formula; symmetry; case; expt.; method; remark; result
SrSc₂O₄ (strontium scandium oxide); Cmcm; neutral O vacancy defect (next to 4 Sc), supercell size: 42 atoms; -; DD-r2SCANH; -; "calculated widest gap near the Fermi level 2.983 eV; calculated gap between filled and empty levels 2.054 eV"
In₃GaSe₂S₂; Pm; -; -; optPBE-vdW; -; "calculated widest gap near the Fermi level 0.608 eV; calculated gap between filled and empty levels 0.608 eV"
Hf2Sn2S5Se3; P3m1; -; -; r2SCAN0; -; "calculated widest gap near the Fermi level 2.194 eV; calculated gap between filled and empty levels 2.194 eV"
isokite (CaMgPO₄F); -; neutral Ca vacancy defect, supercell size: 32 atoms; -; HSE06 hybrid DFT; -; "calculated widest gap near the Fermi level 6.452 eV; calculated gap between filled and empty levels 0.694 eV; net spin moment of the cell 2 μB; largest spin moment on one atom 0.388 μB"
CaTiF₆ (calcium titanium fluoride); C2/m; Sr dopant on a Ca site, 1 in every 4 substituted; -; GGA-PBEsol; -; "calculated widest gap near the Fermi level 4.848 eV; calculated gap between filled and empty levels 4.848 eV"
rhombohedral BiFeO3; R3c; Lu substituting for Bi, 1 in 8; -; HSE06 hybrid DFT; -; "calculated widest gap near the Fermi level 3.373 eV; calculated gap between filled and empty levels 3.373 eV; net spin moment of the cell 0.000 μB; largest spin moment on one atom 4.091 μB"
SnS₂ (tin sulfide); Fd3̄m; Mg dopant on a Sn site, x_Mg = 25%; undoped SnS2 (CdI2 type, berndtite, P-3m1): band gap 2.2 eV; HSE06 hybrid DFT; -; "calculated widest gap near the Fermi level 1.755 eV; calculated gap between filled and empty levels 0.000 eV"
KSc₂F₇ (potassium scandium fluoride); Cmmm; Ti dopant on a Sc site, x_Ti = 25%; -; HSE06 hybrid DFT; -; "calculated widest gap near the Fermi level 4.184 eV; calculated gap between filled and empty levels 3.299 eV; net spin moment of the cell 1 μB; largest spin moment on one atom 0.912 μB"
Cu2CdSiS4; Pmn21; Co substituting for Cd, 1 in 4; undoped Cu2CdSiS4 (orthorhombic, Pmn21): band gap 2.45 eV; DD-r2SCANH; -; "calculated widest gap near the Fermi level 2.365 eV; calculated gap between filled and empty levels 2.365 eV; net spin moment of the cell 3 μB; largest spin moment on one atom 2.584 μB"
As₂SSe₂; C2/m; -; As2SSe2 (amorphous): optical gap 1.62 eV (298 K, photon energy where absorption coefficient is about 8 cm-1, optical transmission); rMGGAC; -; "calculated widest gap near the Fermi level 1.196 eV; calculated gap between filled and empty levels 1.196 eV"
BaThP₂O₈; C2/c; -; -; CAM-B3LYP; -; "calculated widest gap near the Fermi level 11.01 eV; calculated gap between filled and empty levels 11.01 eV"
Li₂PbF₆ (lithium lead fluoride); R3; -; -; HISS; doubtful; calculated widest gap near the Fermi level 6.462 eV
Pb₄SnS₃Se₂; Imm2; Ge dopant on a Pb site (site 4 of 4), 1 in every 12 substituted; -; GW (G0W0@r2SCAN); doubtful: the cells may differ in a second way, such as a distortion that only some of them made, so their differences needn't come from the stated change; "calculated widest gap near the Fermi level 0.452 eV; calculated gap between filled and empty levels 0.452 eV"
WO₃ (tungsten oxide); P6₃cm; -; WO3 (phase not stated): band gap 2.8 eV (orthorhombic); r2SCAN meta-GGA; -; "calculated widest gap near the Fermi level 2.154 eV; calculated gap between filled and empty levels 2.154 eV"
Bi2Si3O9; P63/m; -; -; HSE06 hybrid DFT; -; "calculated widest gap near the Fermi level 5.264 eV; calculated gap between filled and empty levels 5.264 eV"
HfNb₃O₆ (hafnium niobium oxide); R3̄; Y dopant on a Hf site, 1 in every 4 substituted; -; HSE06 hybrid DFT; -; "calculated widest gap near the Fermi level 1.267 eV; calculated gap between filled and empty levels 0.700 eV; largest spin moment on one atom 0.166 μB"